* Rb2Li2ZrSe4 (No. 21): TASK harmonic average of the effective mass of holes over crystal directions 1.040 mₑ
* InGaAl3Sb5 (No. 8): DFT-r2SCAN harmonic average of the effective mass of holes over crystal directions 0.159 mₑ
* Al6Te2Se3S (No. 156), +2% equibiaxial strain in (0001): r2SCAN+D3(BJ) harmonic average of the effective mass of holes over crystal directions 0.489 mₑ, E(ε) − E(0) 7.126 meV atom⁻¹, mean in-plane stress σ∥ (positive = tensile) 2.131 GPa
* FeN3O3Br (No. 186): r2SCAN+D3(BJ) (remark: doubtful) harmonic average of the effective mass of holes over crystal directions 4.081 mₑ
* LiAgB2S4 (No. 82), under +3.38% shear between [110] and [001]: DFT-HSE06 (remark: doubtful) harmonic average of the effective mass of holes over crystal directions 1.024 mₑ
* BaLi4As2 (R-3m), on the lattice of BaLi4Sb2: DFT-PBEsol harmonic average of the effective mass of holes over crystal directions 0.301 mₑ
* C5H5BrClN (No. 29), pressurized to 1.5 GPa: DFT-r2SCAN (remark: doubtful) harmonic average of the effective mass of holes over crystal directions 3.413 mₑ
* B2 SrS, pressurized to 3 GPa: DFT (LDA) harmonic average of the effective mass of holes over crystal directions 0.396 mₑ